Computed values

Cd2SSe (P3m1) by revPBE+D3(BJ) → cell volume per atom 26.6 Å³ per atom